DFT results

## the gas-phase reaction SbH2(NEt2) → SbH2(NHEt) + C2H4
ωB97M(2)//PBE0-D3(BJ) results
remark: not checked against measurements
single-step barrier height in enthalpy at 298 K: 260.0 kJ/mol

## Si(111) with one H on each top Si atom, etch step (*Si)SiCl3 + HCl(g) → *SiH + SiCl4(g) (HCl breaking the last Si-Si back bond), cell area 1.15 nm²
r2SCAN+rVV10 results
ZPE(TS) − ZPE(adsorbed state): -0.07 eV
ZPE correction to ETS (referenced to separated reactants): -0.04 eV
ΔZPE of adsorption before reaction: 0.03 eV
reaction ZPE change, ΔZPE_rxn (separated products minus separated reactants): 0.05 eV

## wurtzite BeO in P63mc, interstitial Co
r2SCAN meta-GGA results
remark: a lower state may be missing
unpaired-spin count for q = +3: 0.0
unpaired-spin count for q = +1: 2
unpaired-spin count for q = 0: 1
unpaired-spin count for q = -1: 0.0
unpaired-spin count for q = -2: 1
unpaired-spin count for q = -3: 0.0

## Sn in place of one Si atom 3.1 Å below the Ni-terminated δ-Ni2Si(100) surface, axes b < a < c
BEEF-vdW on rescaled rev-vdW-DF2 geometries results
remark: the same calculation in rev-vdW-DF2 missed its lab check on pure metals
energy change on moving the impurity to this site from an equivalent site 3.5 Å below the surface: 0.04 eV

## single gas-phase pair of neutral Ti and Tl atoms, lowest electronic state found, head-on collision, vs. center-of-mass energy
scalar-relativistic LDA results
remark: not checked against measurements; lacks spin-orbit coupling, which matters here
distance of closest approach at 1 eV: 2.022 Å
distance of closest approach at 3 eV: 1.906 Å
distance of closest approach at 10 eV: 1.688 Å
distance of closest approach at 30 eV: 1.431 Å
distance of closest approach at 100 eV: 1.136 Å

## alpha-gallium(III) nitride, cobalt diffusing interstitially, path: the lowest for long-range travel within one plane, charge +2
HSE06 hybrid DFT results
remark: not checked against measurements
migration barrier Em: 1.32 eV
pressure derivative of the migration barrier, dE_m/dP: 4.5 Å3

## SiCl4 adsorbed on Ti5Si3(0001) exposing both Si and Ti atoms
rev-vdW-DF2 results
remark: this method missed its lab check on binding energies; the program warned about an electronic state; some starts fell apart, so it may be short-lived
ΔG_ads (harmonic approximation, 200 °C, 10 Pa): -1.13 eV
ΔG_ads (harmonic approximation, 300 °C, 10 Pa): -0.89 eV
ΔG_ads (harmonic approximation, 400 °C, 10 Pa): -0.65 eV

## the product complex of the gas-phase ligand exchange MoOCl3 + AlI3 → MoOCl2I + AlClI2, doublet
ωB97X-D3(BJ) results
d(Al–Cl) for the bond formed by the reaction: 2.08 Å
Mayer bond order for the aluminum–chlorine bond established in the course of the reaction: 1.24

## InGaZnO4 (amorphous, low density, 5.24 g/cm³), H atom (of a hydroxyl; nearest O at 0.972 and 2.15 Å; its O has In at 2.22 Å (which has 5 O), In at 2.23 Å (6 O), In at 2.41 Å (3 O)) at interstitial H (charge -1; as a hydroxyl; nearest metals In at 2.5 Å, In at 2.7 Å, Zn at 2.8 Å, In at 2.8 Å and In at 3.1 Å)
LAK on r2SCAN geometries results
remark: such values missed their lab check, which had only other elements; a learned potential made the glass; metals trap two of the electrons, and in HSE06 such forms are almost never as stable as charge +1; includes a lasting rearrangement of the glass
C_Q (e²qQ/h) of ²H: 0.282 MHz
quadrupolar asymmetry parameter ηQ: 0.04

## hydroxylated monoclinic HfO2(-111), with 2.3 terminal OH and 2.3 bridging OH per nm², Si atom (bonded to O and 3 C) of intact adsorbed SiMe3(OEt), coverage 0.76 per nm²
r2SCAN on r2SCAN+rVV10 geometries results
Q_Bader of Si (ground state): 2.88 e
Bader charge on Si in the core-hole state, including the charge of the hole: 2.11 e
number of electrons gained by the adsorbate on core-hole formation from Bader analysis, which overestimates the charge transfer: 0.11

## Mo single atom + 2 V_S (adjacent, both top layer) in free-standing 1H-MoS2 monolayer
rev-vdW-DF2 on r2SCAN+rVV10 geometries results
remark: not checked against measurements; from below, a trap on the path costs more to leave
activation energy for passing through the sheet from above, starting from the landing site: 2.74 eV
crossing barrier from the lower face to the upper face, with the landed adatom as initial state: 0.17 eV

## hydroxylated α-Al2O3(0001) surface with 15.3 bridging OH groups per nm², surface O atom (bonded to Al, and to Mo of the adsorbate; 0.6 Å above the adsorbate-free surface's top heavy atom) beside the adsorbed product of the step O-MoF5* + H2O → O-MoF4(OH)* + HF (earlier: MoF6 binds at O-H and loses F as HF), adsorbed at a surface density of 0.73 × 10¹⁴ per cm²
r2SCAN on r2SCAN+rVV10 geometries results
remark: the product may have lower forms
Q_Bader of O (ground state): -1.00 e

## reaction Ru(dmbd)(CO)3* → Ru(CO)3* + dmbd* on Ru(0001) precovered with 7.5 H per nm², 1.59 nm² cell, dmbd: 2,3-dimethylbutadiene
harmonic transition-state theory on r2SCAN+rVV10//rev-vdW-DF2 results
remark: the same calculation in rev-vdW-DF2 missed its lab check on clean surfaces' barriers; DFT didn't follow the whole path; may be too fast, as any rise to the separated fragments isn't counted
log10 of the reactive sticking coefficient at 300 °C, neglecting site blocking by the layer: 0.0

## NH3 adsorbed on Mo(110) precovered with 8.0 O per nm², 1.12 nm² cell
RPBE//rev-vdW-DF2 results
remark: the same calculation in rev-vdW-DF2 missed its lab check on clean surfaces
chemisorption or physisorption energy (negative if bound): -0.60 eV
ΔΔE_ads vs. clean surface (positive = weaker binding): 0.06 eV

## wurtzite Al0.75Sc0.25N with Zn on 8.33% of the cation sites and O on 8.33% of the anion sites, zero pressure, one Al32Sc12Zn4N44O4 SQS
r2SCAN+rVV10 results
mean Z*⊥(Al), perpendicular to c: 2.60 e
average Born effective charge of Al along the c axis: 2.72 e
mean Z*⊥(Zn), perpendicular to c: 1.88 e
average Born effective charge of Zn along the c axis: 1.97 e
mean Z*⊥(Sc), perpendicular to c: 3.07 e
average Born effective charge of Sc along the c axis: 3.30 e

## rhombohedral BTO in #160, interstitial aluminum atom
r2SCAN meta-GGA results
remark: a lower state may be missing
unpaired-spin count for q = +3: 0.0
unpaired-spin count for q = +2: 1